Compound; Space group; Method; Shear modulus [GPa]; Young's modulus [GPa]
CrMn2Pb2O9; P-1; r2SCAN+U; 34; 88